## Y3NiGa5 in P-62m, hexagonal
DFT-r2SCAN results
volume: 19.1 A^3/atom

## MgPd2Cu in P4/mmm
DFT-r2SCAN results
remark: metallic, and in good metals electrons carry most of the heat
electronic part of the thermal conductivity at 300 K derived from the electrical resistivity via the W–F law: 180 W/mK
B/G ratio: 2.98
vl: 4.72 km s⁻¹
S-wave velocity VS: 2.28 km s⁻¹
average sound velocity: 2.56 km s⁻¹
characteristic Debye temperature Θ: 315 K
glass limit of κ_lat: 0.88 W/mK

## Y4Rh9Ga5 in R-3m
DFT-r2SCAN results
calculated Eg: 0.00 eV

## Ta2NbRh3 in P4/mmm, tetragonal
DFT-r2SCAN results
interband ε2 at 3 eV: 19
interband ε2 at 5 eV: 13

## Y8Au3Te4Se in R-3m, rhombohedral
r2SCAN+rVV10 results
ħω_p: 2.12 eV
rms electron group velocity at EF: 2.69 ×10⁵ m/s
resistivity–mean free path product (ρλ): 32.7 ×10⁻¹⁶ Ω m²
ħω_p,min: 1.97 eV
largest intraband plasma frequency: 2.39 eV
product of bulk resistivity and mean free path (ρ0λ) along the optimal axis: 28.1 ×10⁻¹⁶ Ω m²

## La2Ga3Si in Pmm2, orthorhombic
DFT-r2SCAN results
reflectivity (450 nm): 43 %
reflectivity (550 nm): 44 %
reflectivity (633 nm): 54 %
reflectivity (650 nm): 56 %

## Mn3Ni2 in P4/mmm
DFT-r2SCAN results
spectral width of the indefinite-permittivity range: 0.00 eV
average interband ε₂ between 800 and 2500 nm: 37

## C8H6BrN3O in P-1, triclinic
r2SCAN+rVV10 results
mean Bader effective charge QB of C: 0.14 e
mean Bader effective charge QB of H: 0.10 e
mean Bader effective charge QB of O: -1.18 e
mean Bader effective charge QB of N: -0.16 e
mean Bader effective charge QB of Br: -0.07 e